{"formula": "KAs(001)", "sg": "P212121, No. 19", "case": "11.5 Å thick film", "xc": "HSE06 hybrid DFT", "mean distance to the nearest neighbour [Å]": 2.883, "distance between the film's outermost nuclei [Å]": 10.52, "shortest distance between two atoms [Å]": 2.485}
{"formula": "SrAgBi(11-20)", "sg": "R-3m, No. 166", "case": "5.0 Å thick film", "xc": "DFT (PBEsol)", "mean distance to the nearest neighbour [Å]": 2.973, "distance between the film's outermost nuclei [Å]": 2.892, "shortest distance between two atoms [Å]": 2.926}
{"formula": "Ba2CdAsBi", "sg": "Cmc21", "case": "(100) surface, 7.1 Å film", "xc": "HSE06 hybrid DFT", "mean distance to the nearest neighbour [Å]": 2.971, "distance between the film's outermost nuclei [Å]": 5.277, "shortest distance between two atoms [Å]": 2.597}
{"formula": "Ga4AlSb5", "sg": "I-4", "case": "(100) surface, 9.7 Å film", "xc": "DFT (PBEsol)", "mean distance to the nearest neighbour [Å]": 2.678, "distance between the film's outermost nuclei [Å]": 8.470, "shortest distance between two atoms [Å]": 2.625}
{"formula": "Pt4Cu3(100)", "sg": "I4/mmm, No. 139", "case": "6.8 Å thick film", "xc": "r2SCAN meta-GGA", "mean distance to the nearest neighbour [Å]": 2.523, "distance between the film's outermost nuclei [Å]": 6.112, "shortest distance between two atoms [Å]": 2.399}
{"formula": "PbCl2", "case": "(001) film, about 9 Å thick, with Br for the outermost Cl", "xc": "rev-vdW-DF2", "mean distance to the nearest neighbour [Å]": 2.873, "height between the outermost atoms [Å]": 8.283, "distance from a replaced site to the nearest atom of the rest of the film [Å]": 3.031}
{"formula": "Ba2UCuO6(100)", "sg": "I4/m, No. 87", "case": "11.4 Å thick film", "xc": "DFT (PBEsol)", "mean distance to the nearest neighbour [Å]": 2.090, "distance between the film's outermost nuclei [Å]": 10.61, "shortest distance between two atoms [Å]": 1.801}
{"formula": "Ba3Al2GeSi", "case": "(100)-oriented film, around 11 Å in thickness, indices relative to the ordered structure's axes, outermost Al exchanged for Mg", "xc": "DFT (PBEsol)", "mean distance to the nearest neighbour [Å]": 2.917, "height between the outermost atoms [Å]": 9.267, "distance from a replaced site to the nearest atom of the rest of the film [Å]": 2.685}
{"formula": "RbCaBrI2", "sg": "P21/m", "case": "(010) surface, 6.9 Å film", "xc": "HSE06 hybrid DFT", "mean distance to the nearest neighbour [Å]": 3.008, "distance between the film's outermost nuclei [Å]": 7.788, "shortest distance between two atoms [Å]": 2.679}
{"formula": "Ti5Ru4Cu(110)", "sg": "P4/m, No. 83", "case": "14.4 Å thick film", "xc": "r2SCAN meta-GGA", "mean distance to the nearest neighbour [Å]": 2.570, "distance between the film's outermost nuclei [Å]": 13.34, "shortest distance between two atoms [Å]": 2.385}
{"formula": "Pt5Cu7(010)", "sg": "C2/m, No. 12", "case": "8.1 Å thick film", "xc": "r2SCAN meta-GGA", "mean distance to the nearest neighbour [Å]": 2.553, "distance between the film's outermost nuclei [Å]": 6.621, "shortest distance between two atoms [Å]": 2.507}
{"formula": "PuAl4(100)", "sg": "Imma, No. 74", "case": "6.6 Å thick film", "xc": "DFT (PBEsol)", "remark": "not the ground state", "mean distance to the nearest neighbour [Å]": 2.772, "distance between the film's outermost nuclei [Å]": 4.575, "shortest distance between two atoms [Å]": 2.650}
{"formula": "PbAl2TiO6(001)", "sg": "C2/c, No. 15", "case": "5.5 Å thick film", "xc": "HSE06 hybrid DFT", "mean distance to the nearest neighbour [Å]": 1.837, "distance between the film's outermost nuclei [Å]": 4.114, "shortest distance between two atoms [Å]": 1.727}
{"formula": "ScAuAg", "case": "(100)-oriented film, thickness of about 9 Å, with substitution of the outermost Ag by Zn", "xc": "DFT (PBEsol)", "mean distance to the nearest neighbour [Å]": 2.721, "height between the outermost atoms [Å]": 6.847, "distance from a replaced site to the nearest atom of the rest of the film [Å]": 2.679}
{"formula": "MoRu(100)", "sg": "C2, No. 5", "case": "3.5 Å thick film", "xc": "r2SCAN meta-GGA", "mean distance to the nearest neighbour [Å]": 2.384, "distance between the film's outermost nuclei [Å]": 2.121, "shortest distance between two atoms [Å]": 2.309}
{"formula": "MgSc2Ir", "sg": "Fm-3m", "case": "(110) surface, 7.0 Å film", "xc": "r2SCAN meta-GGA", "mean distance to the nearest neighbour [Å]": 2.799, "distance between the film's outermost nuclei [Å]": 5.952, "shortest distance between two atoms [Å]": 2.668}